Simulation summary

Crystal, Case, Method, Remark, Result
bare Ru(0001), "reaction RuO4 → RuO4* (between the inhibitors) at a full inhibitor layer of hexafluoroacetylacetone (enol) (bound by Hhfac → C5HO2F6* + ½ H2; 2.5 per nm²), 1.57 nm² cell, gas at 10 Pa", transition-state theory on optB88-vdW//r2SCAN+rVV10, "not checked against measurements; from a constrained structure, not a true saddle; the top may be a constrained point on the way into the layer; with estimated vibrations", "common logarithm of the net per-site reaction rate in s⁻¹ at 150 °C, competition from other reactions ignored -2.7; common logarithm of the net per-site reaction rate in s⁻¹ at 250 °C, competition from other reactions ignored -2.1; common logarithm of the net per-site reaction rate in s⁻¹ at 350 °C, competition from other reactions ignored -1.6"
amorphous Al2O3 with 7.2 OH per nm², "reaction O-[C4H12NSi]* + Mo(NtBu)2(NMe2)2 → O-Mo(NtBu)2(NMe2)* + [C4H12NSi]NMe2 (Mo(NtBu)2(NMe2)2 = bis(tert-butylimido)bis(dimethylamido)molybdenum) at a full inhibitor layer of bis(dimethylamino)dimethylsilane (bound by SiMe2(NMe2)2 + H* → SiC4H12N* + C2H7N; 1.8 per nm²), less one molecule per cell,, 1.11 nm² cell, gas at 10 Pa", transition-state theory on rev-vdW-DF2//r2SCAN+rVV10, not checked against measurements; an unconfirmed saddle; crowded by its periodic images; one patch of a glass that a learned potential made; other bonds change too; the slab has a lower form; with estimated vibrations, "common logarithm of the net per-site reaction rate in s⁻¹ at 150 °C, competition from other reactions ignored -16.3; common logarithm of the net per-site reaction rate in s⁻¹ at 250 °C, competition from other reactions ignored -14.7; common logarithm of the net per-site reaction rate in s⁻¹ at 350 °C, competition from other reactions ignored -13.5"
"amorphous Ta2O5 with 4.7 OH per nm², carrying the product of O-H* + Ru(tmm)(CO)3 → O-Ru(CO)3(tmm·H)*", "reaction Ru(CO)3(tmm·H)* + H2 → Ru(CO)2(tmm·H)(H2)* + CO, 1.27 nm² cell, gas at 10 Pa", transition-state theory on optB88-vdW//r2SCAN+rVV10, not checked against measurements; a lower path may exist; one patch of a glass that a learned potential made; the slab has a lower form; with estimated vibrations, "common logarithm of the net per-site reaction rate in s⁻¹ at 150 °C, competition from other reactions ignored -8.9; common logarithm of the net per-site reaction rate in s⁻¹ at 250 °C, competition from other reactions ignored -6.5; common logarithm of the net per-site reaction rate in s⁻¹ at 350 °C, competition from other reactions ignored -4.8; common logarithm of the net per-site reaction rate in s⁻¹ at 450 °C, competition from other reactions ignored -3.6"
amorphous SiO2 with 4.1 OH per nm², "reaction O-H* + HfCp2Me2 → O-Hf(C5H5)2Me* + CH4 (HfCp2Me2 = bis(cyclopentadienyl)dimethylhafnium) at a full inhibitor layer of (dimethylamino)trimethylsilane (bound by SiMe3(NMe2) + H* → SiC3H9* + C2H7N; 2.8 per nm²), 1.45 nm² cell, gas at 10 Pa", transition-state theory on HSE06-D3(BJ)//r2SCAN+rVV10, "not checked against measurements; an upper limit; from a constrained structure, not a true saddle; one patch of a glass that a learned potential made; the final products' energy is unknown; the slab has a lower form; the true top may be higher; with estimated vibrations", "common logarithm of the net per-site reaction rate in s⁻¹ at 150 °C, competition from other reactions ignored -26.1; common logarithm of the net per-site reaction rate in s⁻¹ at 250 °C, competition from other reactions ignored -21.5; common logarithm of the net per-site reaction rate in s⁻¹ at 350 °C, competition from other reactions ignored -18.3"
a-HfO2 slab with 6.7 surface OH per nm², "reaction O-H* + HfCl4 → O-HfCl3* + HCl at a full inhibitor layer of butylamine (bound by BuNH2 + OH* → C4H10N* + H2O; 4.2 per nm²), less one molecule per cell,, 1.19 nm² cell, gas at 10 Pa", transition-state theory on rev-vdW-DF2//r2SCAN+rVV10, not checked against measurements; an unconfirmed saddle; one patch of a glass that a learned potential made; the separated products may be too high; with estimated vibrations, "common logarithm of the net per-site reaction rate in s⁻¹ at 150 °C, competition from other reactions ignored 1.3; common logarithm of the net per-site reaction rate in s⁻¹ at 250 °C, competition from other reactions ignored 3.5; common logarithm of the net per-site reaction rate in s⁻¹ at 350 °C, competition from other reactions ignored 4.0"
clean (110) surface of tungsten, "reaction nPrCOOH → C4H7O2* + H* (by C-H scission; nPrCOOH = butanoic acid), 1.13 nm² cell, gas at 10 Pa", transition-state theory on rev-vdW-DF2//r2SCAN+rVV10, this method missed its lab check on sticking probabilities; assumes that the H is carried off; the adsorbed molecule has a nearly broken bond, "common logarithm of the net per-site reaction rate in s⁻¹ at 150 °C, competition from other reactions ignored 4.4; common logarithm of the net per-site reaction rate in s⁻¹ at 250 °C, competition from other reactions ignored 4.4; common logarithm of the net per-site reaction rate in s⁻¹ at 350 °C, competition from other reactions ignored 4.4; common logarithm of the net per-site reaction rate in s⁻¹ at 450 °C, competition from other reactions ignored 4.3"
bare Mo(110), "reaction [C4H10N]* + MoO2Cl2 → Cl* + [C4H10N]MoO2Cl* at a full inhibitor layer of butylamine (bound by BuNH2 → C4H10N* + ½ H2; 5.9 per nm²), 1.54 nm² cell, gas at 10 Pa", transition-state theory on optB88-vdW//r2SCAN+rVV10, "not checked against measurements; from a constrained structure, not a true saddle; other bonds change too; the adsorbed precursor is ionized, so this holds only at about one per cell; the top may be a constrained point on the way into the layer; with estimated vibrations", "common logarithm of the net per-site reaction rate in s⁻¹ at 250 °C, competition from other reactions ignored -20.4; common logarithm of the net per-site reaction rate in s⁻¹ at 400 °C, competition from other reactions ignored -16.0; common logarithm of the net per-site reaction rate in s⁻¹ at 550 °C, competition from other reactions ignored -13.1"
a-Si3N4 surface bearing 4.3 NH2 groups and 4.3 NH groups per nm², "reaction SiMe3(NHSiMe3) → hmds* + H* (by N-H scission, opening one of the surface's Si-N bonds; SiMe3(NHSiMe3) = hexamethyldisilazane), 1.16 nm² cell, gas at 10 Pa", transition-state theory on HSE06-D3(BJ)//r2SCAN+rVV10, "r2SCAN+rVV10 missed its lab check on sticking probabilities; its edge-sharing tetrahedra may be unusually reactive; one patch of a glass that a learned potential made; the product can fall back, so it assumes a further step that takes 1 s; the saddle covers only part of the step; the slab has a lower form; with estimated vibrations", "common logarithm of the net per-site reaction rate in s⁻¹ at 150 °C, competition from other reactions ignored -17.8; common logarithm of the net per-site reaction rate in s⁻¹ at 250 °C, competition from other reactions ignored -15.9; common logarithm of the net per-site reaction rate in s⁻¹ at 350 °C, competition from other reactions ignored -16.0; common logarithm of the net per-site reaction rate in s⁻¹ at 450 °C, competition from other reactions ignored -16.2"
"amorphous MoO3 with an OH density of 4.1 nm⁻², as a model of native Mo oxide", "reaction O-[C6H11]* + MoO2Cl2 → O-MoO2Cl* + [C6H11]Cl at a full inhibitor layer of 3-hexyne (bound by hexyne + H* → C6H11*; 2.7 per nm²), less one molecule per cell,, 1.46 nm² cell, gas at 10 Pa", transition-state theory on HSE06-D3(BJ)//r2SCAN+rVV10, not checked against measurements; an unconfirmed saddle; one patch of a glass that a learned potential made; with estimated vibrations, "common logarithm of the net per-site reaction rate in s⁻¹ at 250 °C, competition from other reactions ignored -15.5; common logarithm of the net per-site reaction rate in s⁻¹ at 400 °C, competition from other reactions ignored -12.3; common logarithm of the net per-site reaction rate in s⁻¹ at 550 °C, competition from other reactions ignored -10.2"
AlN(0001) with 3/4 ML NH2 and 1/4 ML NH3 on the top-layer Al atoms, "reaction N-H* + SiMe2(NMe2)2 → N-SiMe2(NMe2)* + HNMe2 (SiMe2(NMe2)2 = bis(dimethylamino)dimethylsilane), 1.00 nm² cell, gas at 10 Pa", transition-state theory on r2SCAN+rVV10, this method missed its lab check on sticking probabilities; includes a surface proton's move; the polar slab has an unscreened field, "common logarithm of the net per-site reaction rate in s⁻¹ at 150 °C, competition from other reactions ignored -28.5; common logarithm of the net per-site reaction rate in s⁻¹ at 250 °C, competition from other reactions ignored -24.0; common logarithm of the net per-site reaction rate in s⁻¹ at 350 °C, competition from other reactions ignored -20.9; common logarithm of the net per-site reaction rate in s⁻¹ at 450 °C, competition from other reactions ignored -18.6"
clean (111) surface of copper, "reaction RuO4 → RuO3* + O* at a full inhibitor layer of butanoic acid (bound by nPrCOOH → C4H7O2* + ½ H2; 6.1 per nm²), less one molecule per cell,, 1.48 nm² cell, gas at 10 Pa", transition-state theory on rev-vdW-DF2//r2SCAN+rVV10, "not checked against measurements; from a constrained structure, not a true saddle; the adsorbed precursor is ionized, so this holds only at about one per cell; the inhibitors move aside, over an unknown barrier; the rate leaves out the wait in a deeper state, so may be far too fast; the top may be a constrained point on the way into the layer; with estimated vibrations", "common logarithm of the net per-site reaction rate in s⁻¹ at 150 °C, competition from other reactions ignored 3.2; common logarithm of the net per-site reaction rate in s⁻¹ at 250 °C, competition from other reactions ignored 2.6; common logarithm of the net per-site reaction rate in s⁻¹ at 350 °C, competition from other reactions ignored 0.9"
"TiN(111) capped by 1 ML O in the next-layer N positions, with one in three O bearing H", "reaction [C5H13O2Si]* + Ru(tmm)(CO)3 → [C5H13O2Si]Ru(tmm)(CO)2* + CO (Ru(tmm)(CO)3 = tricarbonyl(trimethylenemethane)ruthenium) at a full inhibitor layer of trimethoxy(propyl)silane (bound by Si(nPr)(OMe)3 + H* → SiC5H13O2* + CH4O; 1.8 per nm²), less one molecule per cell,, 1.62 nm² cell, gas at 10 Pa", transition-state theory on rev-vdW-DF2//r2SCAN+rVV10, not checked against measurements; with estimated vibrations, "common logarithm of the net per-site reaction rate in s⁻¹ at 150 °C, competition from other reactions ignored -15.3; common logarithm of the net per-site reaction rate in s⁻¹ at 250 °C, competition from other reactions ignored -12.4; common logarithm of the net per-site reaction rate in s⁻¹ at 350 °C, competition from other reactions ignored -10.5"